Crystal & Space group & Functional & ρ [g/cm^3] & Energy relative to competing phases [meV atom⁻¹] & Cohesion energy [eV per atom] \\
\hline
PbLiAs & #186 & r²SCAN & 5.36 & 79 & 2.77 \\